Simulation summary

## Si(001)-2×1 with all other surface sites capped by H, band of the rock of SiH2 bonded to two Si (one mode per cell) at the reacting site before the step Cl* + H* → HCl(g) (with both atoms from the first of two neighbouring top atoms that aren't dimerised (SiH-Cl and SiH-H); each site atom also has an outer H), 2.4 nm² cell
r2SCAN+rVV10 results
remark: not checked against measurements; this method's intensities are noisy on Si and Ge, and weak ones by twofold or more; less sure, as it couples to atoms that were held
infrared intensity (per cell, field normal to the surface): 0.0 km/mol

## α-cristobalite SiO2(101) with 4.9 single silanols per nm², band of the skeletal bend at N bonded to two C and Hf (mixed with the Hf-N stretch of N bonded to two C and Hf; rock of CH3 bonded to N; one mode per cell) at the reacting site after the step O-H* + HfCp(NMe2)3 → O-Hf(C5H5)(NMe2)2* + HNMe2, 1.6 nm² cell
PBEsol results
remark: not checked against measurements; the product may have lower forms; rough, from few k-points
infrared intensity (per cell, summed over both in-plane directions): 12 km/mol

## (0001) face of beta-Si3N4 carrying 6.0 NH2 sites and 6.0 NH sites per nm², band of the symmetric N-H stretch of hydrogen-bonded NH2 bonded to two Si (one mode per cell) at the reacting site after the step N-MoCl4* + NH3 → N-MoCl3(NH2)* + HCl (earlier: MoCl5 binds at N-H and loses Cl as HCl; one surface proton had also moved), 1.5 nm² cell
PBEsol results
remark: not checked against measurements; the product may have lower forms
infrared intensity (per cell, field normal to the surface): 260 km/mol

## clean Ge(001)-2×1, band of the antisymmetric Si-H stretch of SiH2 bonded to Ge and Si (one mode per cell) at the reacting site after the step Si2H6(g) → Si2H5* + H* (at neighbouring atoms of two dimers in one row (bare Ge and bare Ge)), 2.6 nm² cell
r2SCAN+rVV10 results
remark: not checked against measurements; this method's intensities are noisy on Si and Ge, and weak ones by twofold or more; the product may have lower forms
infrared intensity (per cell, field normal to the surface): 0.0 km/mol